DFT results

## InGaZnO4 with an amorphous structure, O atom (bonded to 1 In, 2 Ga and 1 Zn; 2.73 Å from the defect) at an O vacancy holding two H (charge 0; as two H on metals; the missing O was bonded to 2 In, 1 Ga and 1 Zn; nearest metals In at 2.1 Å, Zn at 2.2 Å, Ga at 2.3 Å, In at 2.6 Å and Zn at 3.0 Å)
HSE06 on r2SCAN geometries results
remark: such values missed their lab check; a learned potential made the glass
quadrupole coupling C_Q of ¹⁷O: -3.06 MHz